DFT results

transition-state theory on optB88-vdW//r2SCAN+rVV10 predicts that the reaction O-H* + Mn(iPr-amd)2 → O-Mn(iPr-amd)* + HiPr-amd (Mn(iPr-amd)2 = bis(N,N'-diisopropylacetamidinato)manganese) on OH-terminated amorphous SiO2 (4.1 OH nm⁻²) (supercell area 1.45 nm², p_gas = 10 Pa) (remark: r2SCAN+rVV10 missed its lab check on sticking probabilities; an upper limit; no saddle was found; one patch of a glass that a learned potential made; the slab has a lower form) has a log10 of the reactive sticking coefficient at 250 °C of 0.0. transition-state theory on r2SCAN+rVV10 predicts that the reaction MoOCl(μ-O)* + H2 → MoHO(μ-O)* + HCl on Si(100)-(2×1), with one H on each dimer atom, carrying the product of Si-H* + MoO2Cl2 → Si-MoO2Cl* + HCl (with one of its O inserted into a bond of the surface) (supercell area 1.18 nm², p_gas = 10 Pa) (remark: not checked against measurements; a barrierless path may exist; a lower path may exist; a spin crossing wasn't calculated; a structure isn't fully relaxed; the precursor's own reaction is doubtful) has a log10 of the reactive sticking coefficient at 250 °C of -14.3. transition-state theory on r2SCAN+rVV10 predicts that the reaction [C6H6N]* + Hf(OiPr)4 → OiPr* + [C6H6N]Hf(OiPr)3 (Hf(OiPr)4 = tetraisopropoxohafnium) at a full inhibitor layer of aniline (bound by aniline + OH* → C6H6N* + H2O; 4.2 per nm²), less one molecule per cell, on OH-terminated amorphous HfO2 (6.7 OH nm⁻²) (supercell area 1.19 nm², p_gas = 10 Pa) (remark: not checked against measurements; from a constrained structure, not a true saddle; one patch of a glass that a learned potential made; with estimated vibrations) has a log10 of the reactive sticking coefficient at 250 °C of -6.6. transition-state theory on rev-vdW-DF2//r2SCAN+rVV10 gives the reaction [C4H10Si]H* + MoCl5 → [C4H10Si]MoCl4* + HCl at a full inhibitor layer of butylsilane (bound by SiH3(nBu) → SiC4H11* + ½ H2; 5.6 per nm²), less one molecule per cell, on clean TiN (100) facet (supercell area 1.78 nm², p_gas = 10 Pa) (remark: not checked against measurements; a lower path may exist; from a constrained structure, not a true saddle; other bonds change too; the true top may be higher; with estimated vibrations) a log10 of the reactive sticking coefficient at 400 °C of -23.0. transition-state theory on optB88-vdW//r2SCAN+rVV10 predicts that the reaction Mo(PhEt)2 → C16H19Mo* + H* (by C-H scission; Mo(PhEt)2 = bis(ethylbenzene)molybdenum) at a full inhibitor layer of butanethiol (bound by BuSH → C4H9S* + ½ H2; 6.1 per nm²), less one molecule per cell, on bare tungsten(110) (supercell area 1.48 nm², p_gas = 10 Pa) (remark: not checked against measurements; a structure isn't fully relaxed; an unconfirmed saddle; the reference layer relaxed to a lower form; with estimated vibrations) has a log10 of the reactive sticking coefficient at 250 °C of -13.7. transition-state theory on r2SCAN+rVV10 gives the reaction RuO4 → RuO3* + O* at a full inhibitor layer of butyltrihydroxysilane (bound by Si(nBu)(OH)3 → SiC4H11O3* + ½ H2; 5.1 per nm²) on bare ruthenium(0001) (supercell area 1.57 nm², p_gas = 10 Pa) (remark: not checked against measurements; from a constrained structure, not a true saddle; with estimated vibrations) a log10 of the reactive sticking coefficient at 250 °C of 0.0. transition-state theory on HSE06-D3(BJ)//r2SCAN+rVV10 predicts that the reaction Ru(PhEt)* + H2 → Ru(H2)* + PhEt on amorphous MoO3 with 4.1 OH per nm² (a model of molybdenum's native oxide), carrying the product of Ru(PhEt)(Et-chd) → Ru(PhEt)* + Et-chd (supercell area 1.46 nm², p_gas = 10 Pa) (remark: not checked against measurements; a lower path may exist; from a constrained structure, not a true saddle; its electronic state is in doubt; one patch of a glass that a learned potential made; the precursor's own reaction is doubtful; with estimated vibrations) has a log10 of the reactive sticking coefficient at 250 °C of -7.3. transition-state theory on r2SCAN+rVV10 predicts that the reaction MoCl5 → MoCl4* + Cl* at a full inhibitor layer of pinacolborane (bound by HBpin → BC6H12O2* + ½ H2; 2.6 per nm²), less one molecule per cell, on bare molybdenum(110) (supercell area 1.54 nm², p_gas = 10 Pa) (remark: not checked against measurements; an upper limit; with estimated vibrations) has a log10 of the reactive sticking coefficient at 400 °C of 0.0. transition-state theory on HSE06-D3(BJ)//r2SCAN+rVV10 predicts that the reaction Mo(PhEt)2 → Mo(PhEt)* + PhEt (Mo(PhEt)2 = bis(ethylbenzene)molybdenum) on a-Al2O3 with 7.2 F/nm² (supercell area 2.22 nm², p_gas = 10 Pa) (remark: r2SCAN+rVV10 missed its lab check on sticking probabilities; a higher saddle may lie on the way; a lower path may exist; a structure isn't fully relaxed; its electronic state is in doubt; one patch of a glass that a learned potential made; the saddle covers only part of the step; the slab has a lower form) has a log10 of the reactive sticking coefficient at 250 °C of -17.0. transition-state theory on r2SCAN+rVV10 predicts that the reaction Ru(EtCp)2 → C14H17Ru* + H* (by C-H scission; Ru(EtCp)2 = bis(ethylcyclopentadienyl)ruthenium) at a full inhibitor layer of butanethiol (bound by BuSH → C4H9S* + ½ H2; 5.9 per nm²), less one molecule per cell, on bare Cu(100) (1.01 nm² cell, gas at 10 Pa) (remark: not checked against measurements; a higher saddle may lie on the way; the reference layer relaxed to a lower form; with estimated vibrations) has a log10 of the reactive sticking coefficient at 250 °C of -22.3. transition-state theory on HSE06-D3(BJ)//r2SCAN+rVV10 gives the reaction [C5H7O2]* + Ru(cymene)(chd) → [C5H7O2]Ru(cymene)* + chd (Ru(cymene)(chd) = (1,3-cyclohexadiene)(p-cymene)ruthenium) at a full inhibitor layer of acetylacetone (enol) (bound by Hacac + NH2* → C5H7O2* + NH3; 3.4 per nm²) on a-Si3N4 with an areal density of 4.3 per nm² for NH2 and 4.3 per nm² for NH (supercell area 1.16 nm², p_gas = 10 Pa) (remark: not checked against measurements; its edge-sharing tetrahedra may be unusually reactive; no saddle was found; one patch of a glass that a learned potential made; the products lie above the transition state; the slab has a lower form; with estimated vibrations) a log10 of the reactive sticking coefficient at 250 °C of -24.8. transition-state theory on rev-vdW-DF2//r2SCAN+rVV10 gives the reaction [C4H9O3P]H* + MoCl5 → [C4H9O3P]MoCl4* + HCl at a full inhibitor layer of butylphosphonic acid (bound by BuPO3H2 → PC4H10O3* + ½ H2; 5.4 per nm²), less one molecule per cell, on bare cobalt(0001) (supercell area 1.47 nm², p_gas = 10 Pa) (remark: not checked against measurements; an upper limit; each molecule is taken to wait as the bound ion; from a constrained structure, not a true saddle; the top may be a constrained point on the way into the layer; with estimated vibrations) a log10 of the reactive sticking coefficient at 400 °C of -8.8. transition-state theory on optB88-vdW//r2SCAN+rVV10 predicts that the reaction [C4H9O3P]H* + Hf(NMe2)4 → [C4H9O3P]Hf(NMe2)3* + HNMe2 (Hf(NMe2)4 = tetrakis(dimethylamido)hafnium) at a full inhibitor layer of butylphosphonic acid (bound by BuPO3H2 → PC4H10O3* + ½ H2; 4.8 per nm²) on bare platinum(111) (supercell area 1.67 nm², p_gas = 10 Pa) (remark: not checked against measurements; an upper limit; with estimated vibrations) has a log10 of the reactive sticking coefficient at 250 °C of 0.0. transition-state theory on optB88-vdW//r2SCAN+rVV10 predicts that the reaction O-H* + MoO2Br2 → O-MoO2Br* + HBr on model ruthenium native oxide, disordered RuO2 on Ru(0001), OH density 3.8 per nm² (supercell area 1.57 nm², p_gas = 10 Pa) (remark: r2SCAN+rVV10 missed its lab check on sticking probabilities; its electronic state is in doubt; one patch of a glass that a learned potential made) has a log10 of the reactive sticking coefficient at 250 °C of 0.0.